Computed values

| compound | system | functional | remark | difference in vacuum energy level, positively poled face minus negatively poled face [eV] |
|---|---|---|---|---|
| freestanding (001)-oriented Hf$_{0.5}$Zr$_{0.5}$O$_{2}$ thin film 4 cation layers thick, cut from the ferroelectric orthorhombic Pca2_1 phase | c-axis polarization, plane-by-plane Hf/Zr alternation, 1×2 surface supercell, 1 extra O²⁻ on the positive surface and as many missing from the negative surface per 53 Å² | r²SCAN on r²SCAN+rVV10 geometries | not checked against measurements; it may have no barrier to the lower form; only metastable | -0.27 |